Calculated properties

Formula	Space group	System	Method	Calculated bandgap energy [eV]
Ni6FeCo	Cmmm	-	PBEsol	0.00
SnHfSr2O6	I4/m	-0.5% biaxial strain in the (001) plane	PBEsol	4.20